Relaxed structures from a DFT study of Cr on Si's site at the 30° Shockley partial in Si (Fd-3m)

They can include metastable forms and reference structures, such as a clean host or a free molecule. Learned potentials proposed many of the starting structures, and made any amorphous part.

The defect in the dipole's cell (CrSi575, net moment 2 μB), relaxed in r2SCAN:
576
Lattice="20.5541 -18.8822 0.9265 19.5229 18.8822 -0.7957 0 0 15.3992" pbc="T T T"
Si 11.997 9.03 -0.317
Si 27.565 9.824 -0.265
Si 16.5 5.89 -0.151
Si 25.383 6.669 -0.176
Si 25.361 9.018 -0.185
Si 14.236 9.811 -0.202
Si 14.26 12.178 -0.18
Si 16.55 3.534 -0.086
Si 23.227 3.529 -0.073
Si 23.173 5.882 -0.125
Si 18.726 6.667 -0.123
Si 18.708 9.024 -0.138
Si 20.931 9.805 -0.134
Si 20.94 12.162 -0.105
Si 23.159 12.948 -0.132
Si 16.502 12.953 -0.115
Si 23.194 15.304 -0.066
Si 21.019 2.74 -0.047
Si 16.56 15.312 -0.042
Si 18.802 16.105 -0.017
Si 12.379 -0.411 0.14
Si 18.913 -0.397 0.081
Si 14.55 0.39 0.067
Si 21.119 0.386 0.06
Si 12.421 -2.778 0.265
Si 25.758 -2.746 0.252
Si 28.089 -6.659 0.404
Si 10.287 -6.035 0.435
Si 10.283 -3.727 0.435
Si 30.329 -3.443 0.444
Si 30.325 -5.834 0.504
Si 8.047 -6.727 0.555
Si 5.878 -2.775 0.67
Si 32.6 -2.716 0.829
Si 5.952 -0.394 0.848
Si 3.788 0.406 0.939
Si 39.551 -0.409 1.067
Si 37.361 0.397 1.12
Si 4.065 2.76 1.16
Si 6.332 3.53 1.243
Si 32.821 -0.375 1.282
Si 6.377 5.895 1.32
Si 33.115 3.608 1.433
Si 33.134 5.947 1.479
Si 8.626 6.648 1.519
Si 28.701 6.717 1.608
Si 28.686 9.055 1.63
Si 10.879 9.842 1.579
Si 9.185 -0.625 1.716
Si 10.95 2.694 1.68
Si 30.907 2.874 1.652
Si 13.137 5.88 1.681
Si 26.505 5.895 1.737
Si 15.359 9.031 1.737
Si 13.173 3.517 1.762
Si 26.549 3.542 1.788
Si 19.843 5.881 1.81
Si 15.368 6.669 1.759
Si 22.06 6.663 1.8
Si 22.038 9.016 1.788
Si 17.591 9.809 1.784
Si 24.254 9.798 1.75
Si 24.254 12.147 1.775
Si 17.608 12.169 1.813
Si 19.837 12.952 1.829
Si 28.831 -0.377 1.943
Si 24.479 0.39 1.938
Si 17.679 2.747 1.861
Si 24.35 2.744 1.852
Si 19.897 3.526 1.867
Si 19.887 15.309 1.901
Si 22.113 16.105 1.883
Si 15.596 -0.399 2.04
Si 22.273 -0.4 1.976
Si 11.245 0.368 2.037
Si 17.8 0.395 2
Si 17.964 -16.116 2.096
Si 20.19 -15.32 2.078
Si 20.239 -12.963 2.15
Si 20.177 -3.533 2.111
Si 15.724 -2.753 2.126
Si 22.395 -2.753 2.117
Si 15.822 -12.157 2.204
Si 22.469 -12.178 2.168
Si 15.821 -9.808 2.228
Si 22.486 -9.818 2.192
Si 18.037 -9.026 2.192
Si 24.719 -9.039 2.247
Si 18.016 -6.673 2.179
Si 24.709 -6.677 2.223
Si 13.569 -5.905 2.241
Si 20.233 -5.888 2.169
Si 13.526 -3.552 2.191
Si 26.903 -3.526 2.219
Si 11.385 -9.065 2.347
Si 26.941 -5.889 2.301
Si 9.169 -2.884 2.327
Si 29.127 -2.704 2.3
Si 30.891 0.615 2.263
Si 29.205 -9.851 2.401
Si 11.374 -6.727 2.37
Si 31.452 -6.657 2.463
Si 6.942 -5.957 2.5
Si 6.961 -3.619 2.546
Si 33.701 -5.904 2.662
Si 33.745 -3.54 2.737
Si 7.256 0.365 2.697
Si 36.013 -2.774 2.817
Si 2.717 -0.408 2.859
Si 0.526 0.397 2.912
Si 36.29 -0.419 3.038
Si 34.125 0.382 3.131
Si 7.477 2.706 3.151
Si 34.199 2.763 3.308
Si 32.028 6.716 3.424
Si 9.748 3.433 3.536
Si 29.792 3.717 3.543
Si 9.753 5.825 3.478
Si 29.788 6.025 3.544
Si 11.994 9.031 3.533
Si 11.988 6.65 3.578
Si 27.582 9.809 3.585
Si 14.317 2.737 3.728
Si 27.654 2.769 3.714
Si 16.495 5.884 3.7
Si 23.183 5.882 3.722
Si 18.721 6.665 3.727
Si 25.394 6.673 3.671
Si 18.707 9.023 3.711
Si 25.369 9.023 3.664
Si 14.232 9.815 3.65
Si 20.931 9.806 3.715
Si 14.253 12.184 3.675
Si 20.946 12.164 3.743
Si 23.168 12.95 3.716
Si 16.496 12.954 3.741
Si 27.697 0.401 3.84
Si 21.027 2.742 3.801
Si 16.543 3.527 3.767
Si 23.235 3.528 3.775
Si 16.548 15.314 3.818
Si 23.215 15.308 3.779
Si 18.788 16.105 3.84
Si 18.954 -0.388 3.915
Si 25.525 -0.399 3.912
Si 14.438 0.387 3.948
Si 21.161 0.389 3.898
Si 21.276 -16.118 3.995
Si 16.883 -15.315 4.045
Si 23.52 -15.33 4.018
Si 19.052 -2.74 4.019
Si 12.225 -0.428 4.046
Si 16.917 -12.959 4.11
Si 23.578 -12.973 4.09
Si 19.137 -12.173 4.084
Si 19.144 -9.816 4.113
Si 21.366 -9.03 4.111
Si 21.35 -6.674 4.102
Si 16.901 -5.89 4.104
Si 23.575 -5.897 4.132
Si 16.847 -3.537 4.05
Si 23.525 -3.541 4.065
Si 12.415 -2.774 4.122
Si 25.745 -2.746 4.106
Si 25.818 -12.187 4.162
Si 12.504 -9.835 4.242
Si 25.852 -9.819 4.182
Si 14.706 -9.027 4.159
Si 14.691 -6.679 4.154
Si 28.091 -9.039 4.299
Si 28.094 -6.659 4.252
Si 10.244 -5.915 4.292
Si 30.332 -5.84 4.349
Si 10.224 -3.554 4.299
Si 30.345 -3.452 4.287
Si 8.046 -6.726 4.407
Si 5.918 -2.793 4.513
Si 6.132 -0.431 4.636
Si 32.629 -2.735 4.658
Si 3.924 0.39 4.744
Si 30.936 0.612 4.718
Si 32.986 -0.405 5.028
Si 39.492 -0.408 4.957
Si 37.299 0.394 5.022
Si 4.084 2.754 5.002
Si 6.346 3.519 5.077
Si 6.386 5.888 5.16
Si 33.134 3.612 5.254
Si 33.14 5.95 5.324
Si 30.933 2.864 5.373
Si 8.632 6.646 5.364
Si 10.877 9.843 5.43
Si 10.922 2.681 5.545
Si 13.127 5.87 5.534
Si 28.697 6.721 5.507
Si 28.688 9.058 5.505
Si 13.158 3.502 5.616
Si 26.543 3.546 5.639
Si 26.5 5.898 5.594
Si 15.361 6.661 5.609
Si 22.062 6.663 5.646
Si 15.356 9.024 5.585
Si 22.038 9.015 5.636
Si 17.59 9.804 5.633
Si 24.253 9.796 5.599
Si 24.25 12.144 5.629
Si 28.988 -0.358 5.692
Si 17.684 2.746 5.709
Si 24.345 2.745 5.71
Si 19.9 3.527 5.714
Si 19.845 5.881 5.658
Si 17.612 12.164 5.659
Si 19.841 12.951 5.676
Si 19.895 15.308 5.743
Si 22.123 16.106 5.723
Si 15.631 -0.4 5.846
Si 17.827 0.394 5.823
Si 24.444 0.391 5.833
Si 20.181 -15.32 5.934
Si 22.248 -0.402 5.855
Si 17.953 -16.119 5.955
Si 20.235 -12.963 6.002
Si 15.827 -12.154 6.049
Si 22.468 -12.186 6.015
Si 22.51 -9.833 6.008
Si 18.029 -9.022 6.034
Si 18.011 -6.669 6.032
Si 20.223 -5.874 6.009
Si 13.533 -3.556 6.04
Si 20.169 -3.521 5.955
Si 15.73 -2.753 5.968
Si 22.391 -2.754 5.971
Si 11.089 0.349 5.987
Si 15.814 -9.805 6.073
Si 24.731 -9.032 6.097
Si 24.715 -6.669 6.071
Si 13.575 -5.908 6.084
Si 26.95 -5.878 6.147
Si 26.919 -3.51 6.064
Si 29.155 -2.69 6.135
Si 11.388 -9.068 6.174
Si 11.378 -6.731 6.171
Si 29.204 -9.852 6.252
Si 31.446 -6.656 6.317
Si 9.143 -2.874 6.305
Si 6.936 -5.96 6.354
Si 6.943 -3.623 6.424
Si 33.692 -5.898 6.52
Si 33.731 -3.529 6.603
Si 35.994 -2.766 6.677
Si 2.778 -0.406 6.656
Si 0.585 0.398 6.721
Si 7.091 0.394 6.651
Si 36.152 -0.402 6.934
Si 9.141 -0.622 6.96
Si 33.943 0.417 7.043
Si 7.448 2.724 7.021
Si 34.155 2.778 7.166
Si 9.746 5.831 7.332
Si 32.031 6.716 7.272
Si 9.732 3.442 7.393
Si 29.852 3.545 7.379
Si 29.832 5.905 7.386
Si 11.985 6.65 7.429
Si 11.994 9.03 7.382
Si 27.567 9.824 7.435
Si 16.5 5.889 7.548
Si 25.383 6.669 7.524
Si 25.363 9.018 7.515
Si 14.234 9.81 7.498
Si 14.259 12.178 7.519
Si 27.852 0.421 7.633
Si 14.331 2.737 7.574
Si 27.662 2.766 7.556
Si 16.55 3.533 7.614
Si 23.227 3.529 7.627
Si 23.173 5.882 7.574
Si 18.726 6.667 7.576
Si 18.708 9.024 7.561
Si 20.931 9.805 7.565
Si 20.94 12.162 7.594
Si 23.159 12.948 7.568
Si 16.502 12.953 7.584
Si 23.194 15.304 7.634
Si 25.639 -0.392 7.731
Si 21.019 2.74 7.652
Si 16.559 15.312 7.658
Si 18.802 16.106 7.683
Si 21.289 -16.115 7.839
Si 12.379 -0.411 7.839
Si 18.914 -0.397 7.781
Si 14.551 0.39 7.767
Si 21.119 0.386 7.76
Si 16.857 -15.326 7.899
Si 23.53 -15.325 7.861
Si 23.584 -12.965 7.938
Si 19.124 -12.187 7.936
Si 21.348 -6.615 7.943
Si 16.839 -3.536 7.903
Si 23.538 -3.529 7.913
Si 19.047 -2.75 7.878
Si 16.901 -12.971 7.963
Si 25.826 -12.194 8.006
Si 19.092 -9.836 7.964
Si 25.849 -9.825 8.033
Si 14.708 -9.032 8.015
Cr 21.37 -9.03 7.977
Si 14.681 -6.682 8.008
Si 16.892 -5.89 7.956
Si 23.59 -5.889 7.982
Si 12.422 -2.779 7.965
Si 25.764 -2.741 7.952
Si 12.494 -9.819 8.094
Si 28.087 -9.041 8.15
Si 28.088 -6.659 8.103
Si 10.288 -6.036 8.134
Si 10.284 -3.727 8.135
Si 30.329 -3.443 8.144
Si 30.324 -5.835 8.204
Si 8.048 -6.727 8.255
Si 5.877 -2.774 8.37
Si 32.599 -2.717 8.529
Si 5.952 -0.393 8.548
Si 3.787 0.408 8.64
Si 39.552 -0.409 8.766
Si 37.361 0.396 8.819
Si 4.065 2.762 8.862
Si 6.333 3.53 8.943
Si 32.82 -0.377 8.983
Si 6.378 5.894 9.019
Si 33.115 3.608 9.133
Si 33.133 5.946 9.179
Si 8.627 6.649 9.219
Si 28.701 6.717 9.308
Si 28.688 9.055 9.33
Si 10.878 9.842 9.279
Si 9.185 -0.625 9.416
Si 10.95 2.694 9.38
Si 30.907 2.874 9.352
Si 13.136 5.88 9.38
Si 26.506 5.895 9.437
Si 15.358 9.031 9.436
Si 24.254 9.798 9.449
Si 13.173 3.517 9.461
Si 26.549 3.542 9.487
Si 19.843 5.88 9.51
Si 15.367 6.669 9.458
Si 22.06 6.663 9.5
Si 22.038 9.016 9.487
Si 17.591 9.809 9.483
Si 24.254 12.147 9.474
Si 17.608 12.169 9.512
Si 19.837 12.952 9.528
Si 28.831 -0.377 9.643
Si 24.479 0.39 9.638
Si 17.679 2.745 9.562
Si 24.35 2.744 9.552
Si 19.897 3.526 9.567
Si 19.887 15.31 9.6
Si 22.113 16.106 9.583
Si 15.596 -0.399 9.741
Si 22.273 -0.401 9.676
Si 11.245 0.368 9.736
Si 17.801 0.392 9.703
Si 17.964 -16.118 9.795
Si 20.189 -15.32 9.778
Si 20.174 -3.527 9.817
Si 15.724 -2.753 9.827
Si 22.396 -2.755 9.818
Si 20.239 -12.962 9.85
Si 15.822 -12.158 9.904
Si 22.471 -12.188 9.867
Si 15.811 -9.808 9.936
Si 22.527 -9.833 9.942
Si 18.027 -9.024 9.899
Si 18.013 -6.672 9.878
Si 24.712 -6.678 9.924
Si 13.57 -5.905 9.942
Si 20.228 -5.883 9.875
Si 13.526 -3.552 9.891
Si 26.905 -3.525 9.919
Si 11.387 -9.065 10.048
Si 24.743 -9.039 9.957
Si 26.942 -5.889 10.002
Si 9.169 -2.885 10.027
Si 29.128 -2.703 10
Si 30.891 0.615 9.963
Si 29.204 -9.851 10.104
Si 11.375 -6.727 10.07
Si 31.451 -6.658 10.163
Si 6.942 -5.957 10.199
Si 6.961 -3.619 10.245
Si 33.701 -5.904 10.361
Si 33.745 -3.54 10.437
Si 7.256 0.365 10.397
Si 36.013 -2.774 10.516
Si 2.716 -0.407 10.559
Si 0.526 0.398 10.611
Si 36.29 -0.419 10.738
Si 34.125 0.382 10.83
Si 7.478 2.706 10.851
Si 34.199 2.763 11.008
Si 32.027 6.716 11.124
Si 9.748 3.433 11.236
Si 29.792 3.716 11.243
Si 9.754 5.825 11.178
Si 29.787 6.025 11.244
Si 11.995 9.031 11.233
Si 11.989 6.65 11.278
Si 14.233 9.815 11.35
Si 27.582 9.809 11.284
Si 14.317 2.737 11.427
Si 27.654 2.768 11.414
Si 16.495 5.884 11.399
Si 23.183 5.881 11.422
Si 18.721 6.665 11.427
Si 25.394 6.673 11.37
Si 18.707 9.022 11.41
Si 25.368 9.023 11.364
Si 20.931 9.806 11.414
Si 14.254 12.184 11.375
Si 20.945 12.164 11.442
Si 23.168 12.949 11.415
Si 16.496 12.954 11.44
Si 27.697 0.401 11.54
Si 21.027 2.741 11.5
Si 16.543 3.527 11.466
Si 23.235 3.527 11.475
Si 16.548 15.314 11.517
Si 23.215 15.307 11.478
Si 18.788 16.106 11.539
Si 18.955 -0.391 11.62
Si 25.525 -0.399 11.613
Si 14.438 0.387 11.648
Si 21.161 0.389 11.598
Si 21.275 -16.117 11.696
Si 16.883 -15.315 11.744
Si 23.519 -15.328 11.722
Si 19.053 -2.744 11.73
Si 12.225 -0.429 11.746
Si 16.917 -12.958 11.81
Si 23.578 -12.97 11.798
Si 19.137 -12.172 11.784
Si 19.145 -9.816 11.813
Si 21.368 -9.031 11.825
Si 21.351 -6.675 11.802
Si 16.901 -5.891 11.804
Si 23.577 -5.898 11.832
Si 16.847 -3.538 11.752
Si 23.526 -3.542 11.766
Si 12.414 -2.775 11.822
Si 25.745 -2.746 11.806
Si 25.819 -12.187 11.861
Si 12.503 -9.835 11.946
Si 25.863 -9.819 11.894
Si 14.705 -9.028 11.869
Si 14.691 -6.679 11.856
Si 28.098 -9.038 12.006
Si 28.096 -6.659 11.953
Si 10.244 -5.915 11.992
Si 30.333 -5.839 12.05
Si 10.224 -3.554 11.999
Si 30.346 -3.451 11.988
Si 8.046 -6.727 12.106
Si 5.918 -2.793 12.212
Si 6.132 -0.431 12.336
Si 32.63 -2.733 12.359
Si 3.925 0.389 12.445
Si 30.936 0.611 12.418
Si 32.987 -0.403 12.728
Si 39.492 -0.408 12.657
Si 37.299 0.396 12.722
Si 4.085 2.753 12.704
Si 6.347 3.519 12.777
Si 6.386 5.888 12.861
Si 33.133 3.612 12.954
Si 33.14 5.95 13.024
Si 30.933 2.864 13.073
Si 8.632 6.646 13.064
Si 10.881 9.844 13.132
Si 10.922 2.681 13.245
Si 13.127 5.87 13.233
Si 28.697 6.721 13.207
Si 28.685 9.057 13.206
Si 13.158 3.502 13.315
Si 26.542 3.546 13.338
Si 26.5 5.898 13.294
Si 15.361 6.662 13.308
Si 22.062 6.663 13.346
Si 15.357 9.025 13.284
Si 22.037 9.015 13.335
Si 17.591 9.804 13.332
Si 24.253 9.796 13.299
Si 24.25 12.144 13.328
Si 28.987 -0.358 13.392
Si 17.684 2.747 13.408
Si 24.345 2.744 13.41
Si 19.9 3.527 13.414
Si 19.845 5.881 13.357
Si 17.612 12.164 13.359
Si 19.841 12.951 13.375
Si 19.895 15.308 13.443
Si 22.123 16.105 13.423
Si 15.631 -0.4 13.545
Si 17.826 0.395 13.524
Si 24.444 0.391 13.533
Si 20.182 -15.319 13.635
Si 22.247 -0.402 13.555
Si 17.954 -16.117 13.655
Si 20.235 -12.961 13.703
Si 15.826 -12.155 13.749
Si 22.465 -12.173 13.718
Si 18.038 -9.026 13.742
Si 18.014 -6.673 13.731
Si 20.231 -5.89 13.72
Si 13.533 -3.556 13.74
Si 20.174 -3.535 13.664
Si 15.73 -2.753 13.669
Si 22.391 -2.754 13.671
Si 11.088 0.349 13.686
Si 15.822 -9.806 13.779
Si 22.487 -9.813 13.753
Si 24.722 -9.033 13.797
Si 24.716 -6.67 13.772
Si 13.575 -5.908 13.785
Si 26.951 -5.879 13.847
Si 26.919 -3.511 13.764
Si 29.155 -2.69 13.835
Si 11.384 -9.068 13.875
Si 11.378 -6.731 13.872
Si 29.21 -9.853 13.956
Si 31.448 -6.655 14.018
Si 9.143 -2.874 14.005
Si 6.936 -5.96 14.053
Si 6.943 -3.623 14.124
Si 33.693 -5.897 14.22
Si 33.731 -3.529 14.303
Si 35.994 -2.765 14.377
Si 2.778 -0.408 14.355
Si 0.585 0.397 14.421
Si 7.091 0.394 14.35
Si 36.153 -0.401 14.634
Si 9.141 -0.622 14.66
Si 33.946 0.42 14.743
Si 7.449 2.724 14.721
Si 34.159 2.783 14.865
Si 9.746 5.83 15.032
Si 32.03 6.716 14.972
Si 9.733 3.442 15.092
Si 29.851 3.544 15.079
Si 29.831 5.905 15.086
Si 11.985 6.65 15.129
Si 27.85 0.419 15.332
Si 14.331 2.737 15.273
Si 27.661 2.765 15.256
Si 25.637 -0.396 15.431
Si 21.289 -16.116 15.538
Si 16.862 -15.318 15.599
Si 23.529 -15.324 15.561
Si 23.581 -12.963 15.638
Si 19.131 -12.174 15.636
Si 16.84 -3.537 15.603
Si 23.532 -3.535 15.613
Si 19.047 -2.749 15.577
Si 16.909 -12.96 15.662
Si 25.824 -12.193 15.706
Si 19.145 -9.816 15.663
Si 25.846 -9.823 15.733
Si 14.706 -9.033 15.714
Si 21.368 -9.03 15.669
Si 14.682 -6.683 15.707
Si 21.354 -6.673 15.651
Si 16.894 -5.892 15.656
Si 23.582 -5.893 15.68
Si 12.493 -9.82 15.794
Si 28.085 -9.04 15.849
